{"formula": "KNaC2N2", "sg": "No. 15", "xc": "vdW-DF3-opt1", "remark": "doubtful: the cell and its end members may not have kept one structure", "mixing energy relative to NaCN and KCN in the Pmmn structure [meV/atom]": -4.769}
{"formula": "KNa3C4N4", "sg": "No. 42", "xc": "vdW-DF3-opt1", "remark": "doubtful: the cell and its end members may not have kept one structure", "mixing energy relative to NaCN and KCN in the Pmmn structure [meV/atom]": 6.941}
{"formula": "K3NaC4N4", "sg": "No. 42", "xc": "PET-OMAD-S (machine-learned potential)", "remark": "doubtful: the cell and its end members may not have kept one structure", "mixing energy relative to NaCN and KCN in the Pmmn structure [meV/atom]": 5.699}